Computed values

Within r2SCANh, As1 Nb1 O24 P6 Sn2 (R3) is found to have a calculated smallest direct gap of 4.54 eV, a calculated E_g (with SOC) of 4.47 eV, a ρ_calc of 3.67 g/cm³ and an E_compound − E_competing phases of 15 meV atom⁻¹.
B1 Cs3 P2 (C2/c) was studied in DFT-r2SCAN, where its ρ_calc equals 3.50 g/cm³, its E_compound − E_competing phases equals -146 meV atom⁻¹ and its cohesion energy equals 3.08 eV per atom. As measured, B1 Cs3 P2 (monoclinic) has a density of 3.548 g/cm³ (single crystal, X-ray density).
Within DFT-r2SCAN, NiRh2O4 (I41/amd) is found to have a formation energy of -0.9 eV per atom.
A neutral N monovacancy in rock-salt zirconium nitride was studied in DFT-r2SCAN, where its change in total cell magnetization due to one vacancy equals 0.00 μB.
Ca2 Lu1 Nb1 O6 (P2_1/c) was studied in the study of doping limits (r2SCAN, against HSE06's band edges), where its n-type doping limit (E_CBM − E_F) equals 0.73 eV.
The (110) facet of Mg1 O6 Sr2 Te1 (C2/m) was studied in r2SCAN+rVV10, where its surface energy per unit area equals 1.6 J/m^2.
Within DFT-r2SCAN, the (301) facet of Ag3 Mg5 (I4/mcm) is found to have a surface energy per unit area of 1.0 J/m^2.
The (01-18) surface of Hg2TeSe (R3m) was studied in r2SCAN+rVV10, where its surface energy per unit area equals 0.3 J/m^2.
hexagonal delafossite copper scandium oxide was studied in DFT-HSE06, where its calculated band-gap energy equals 3.7 eV. When CuScO2 (phase not stated) is measured, the optical gap is 3.3 eV.
MgBe4Te5 (P3m1) was studied in r2SCAN+rVV10, where its ρ_calc equals 4.76 g/cm³, its E_compound − E_competing phases equals 59 meV atom⁻¹ and its cohesion energy equals 3.50 eV per atom.
Within DFT-r2SCAN, Ti3C2Bi (P63/mmc) is found to have an elastic shear modulus of 77 GPa and a Young's modulus of 196 GPa.
Cd16 Mg1 S8 Se16 Zn7 (Pm) was studied in HSEsol, where its formation energy equals -0.8 eV per atom.
The (101) surface of CaPd2Si (Pnma) was studied in DFT-r2SCAN, where its work function Φ equals 2.9 eV.
B1 Li2 (Cmcm) was studied in DFT-r2SCAN, where its incompressibility equals 42 GPa.
Within DFT-r2SCAN, Ge1 Y2 (Pnma) is found to have an elastic shear modulus of 39 GPa and a Young's modulus of 98 GPa.
Interstitial F in HfTi2C3 (Immm) was studied in DFT-r2SCAN (remark: with one C atom pushed out of its site, with the framework broken), where its interstitial fluorine binding energy equals 1.65 eV.
Within DFT-r2SCAN, titanium niobium oxide (TiNb2O7) (P1) is found to have a ρ_calc of 4.30 g/cm³, an E_compound − E_competing phases of 5 meV atom⁻¹ and a cohesion energy of 6.76 eV per atom. As measured, TiNb2O7 (monoclinic, C2/m) has a density of 4.34 g/cm³.
H at an interstitial site in F1 Sb1 Se2 Sr1 (P4/nmm) was studied in the study of a defect (r2SCAN+rVV10, against HSE06's band edges), where its defect formation energy at mid-gap under the most favorable growth conditions equals 0.08 eV.
Interstitial Mg in rock-salt ZnO (Fm-3m) was studied in a hydrogen-like model (on r2SCAN's band mass) (remark: a hydrogen-like estimate), where its depth of the donor charge transition level from the CBM equals 0.01 eV and its deepest defect level measured from the nearest band edge equals 0.02 eV.
P at an interstitial site in Cd5 Se4 Te1 (P3m1) was studied in r2SCAN+rVV10, against HSE06's band edges, where its depth of the donor charge transition level from the CBM equals 0.54 eV, its acceptor ionization energy equals 0.58 eV and its deepest defect level measured from the nearest band edge equals 0.31 eV.
Within DFT-r2SCAN, Ge5 Ni6 Y3 (Immm) is found to have a calculated band-gap energy of 0.0 eV.
Ni5 O6 (C2/m) was studied in DFT-r2SCAN, where its net spin moment equals 0.0 μB per atom.
Within r2SCAN+rVV10, Y5Bi3 (P63/mcm) is found to have a formation energy of -0.9 eV per atom.
Within DFT-r2SCAN, BaO2·8H2O (C2/c) is found to have a net spin moment of 0.0 μB per atom.